Computed values

Crystal  Symmetry  Case  Method  Result
monoclinic K5TiVOF12  Cm  -  HSE06  calculated least direct gap 3.39 eV
monoclinic HfTi$_2$N$_4$  No. 13  -  r2SCAN  formation energy -1.71 eV per atom
orthorhombic ZrGaSi  No. 63  -  r2SCAN  density 6.00 g/cm³; cohesive energy 5.02 eV/atom; states at Fermi level 0.405 per eV per atom
monoclinic ZrTiCr$_2$Ge$_2$  No. 11  plane: (0 0 1), along: 1 0 0  r2SCAN  ideal shear strength 11.4 GPa; shear strain at the peak stress 28 %